At the PBE level, HfZrSnO6 (space group P3m1) (under 7.5 GPa) shows a reciprocal of the direction-averaged inverse hole effective mass of 0.982 mₑ.
At the rev-vdW-DF2 level, PbSnCl4 (space group C2/m) (remark: doubtful) shows a reciprocal of the direction-averaged inverse hole effective mass of 3.308 mₑ.
At the PBEsol level, HfZr2O6 (space group C2) (+1.2% uniaxial deformation along [100]) (remark: doubtful) shows a reciprocal of the direction-averaged inverse hole effective mass of 2.111 mₑ.
At the PBEsol level, monoclinic WO3 (space group P21/c) ((001) plane strained biaxially by +2%) (remark: doubtful) shows a reciprocal of the direction-averaged inverse hole effective mass of 1.821 mₑ.
At the PBE level, Na2SnCl6 (space group P4/mnc) shows a reciprocal of the direction-averaged inverse hole effective mass of 2.595 mₑ.
At the LDA level, Ca2YInSe5 (space group Cmc21) shows a reciprocal of the direction-averaged inverse hole effective mass of 0.696 mₑ.
At the PBEsol level, 21R-SiC (biaxially strained by +1.6% in the (10-10) plane, cell otherwise fixed) shows a reciprocal of the direction-averaged inverse hole effective mass of 0.632 mₑ, an E(ε) − E(0) of 9.151 meV/atom and a direction-averaged in-plane stress σ_ip (positive for tension) of 8.654 GPa. When unstrained SiC (alpha, wurtzite, P63mc) is measured, the hole mass is 1 m_e (300 K).
According to RPBE, ordered Sn1.5Ge1.5N4 (space group C2) (uniaxial ε_[100] = +1%, ε_⊥ = 0) (remark: doubtful) has a reciprocal of the direction-averaged inverse hole effective mass of 1.577 mₑ.
According to WC, ordered PbZr0.5Hf0.5O3 (space group I4mm) (with the lattice vectors of Pb2ZrTiO6) has a reciprocal of the direction-averaged inverse hole effective mass of 0.488 mₑ.
According to PBE, W3MoSe8 (space group Pmm2) (+4.5% biaxial strain in the (010) plane, other dimensions held) has a reciprocal of the direction-averaged inverse hole effective mass of 0.731 mₑ.
According to RPBE, ZnSiCS (space group P3m1) (on the lattice of CdSiCS) has a reciprocal of the direction-averaged inverse hole effective mass of 0.387 mₑ.
At the PBE+D3(BJ) level, InAl3P2As2 (space group Pm) (+1.6% biaxial strain in the (001) plane) shows a reciprocal of the direction-averaged inverse hole effective mass of 0.218 mₑ, an E(ε) − E(0) of 5.640 meV/atom and a direction-averaged in-plane stress σ_ip (positive for tension) of 2.425 GPa.
According to PBE, ordered Cs2Hg0.5Cd0.5Te (space group R-3m) (remark: doubtful) has a reciprocal of the direction-averaged inverse hole effective mass of 0.922 mₑ.
According to rev-vdW-DF2, ordered In0.25Ga0.75Se (space group Cm) ((100) plane strained biaxially by +0.8%) (remark: doubtful: the gap is so narrow that the bands may be inverted) has a reciprocal of the direction-averaged inverse hole effective mass of 0.096 mₑ.
According to PBEsol, TiSi2O6 (space group C222) ((100) plane strained biaxially by -1.5%) has a reciprocal of the direction-averaged inverse hole effective mass of 2.100 mₑ, an E(ε) − E(0) of 3.601 meV/atom and a direction-averaged in-plane stress σ_ip (positive for tension) of -2.294 GPa.
At the PBEsol level, LaAlNb2O8 (space group C2) (remark: doubtful) shows a reciprocal of the direction-averaged inverse hole effective mass of 2.323 mₑ.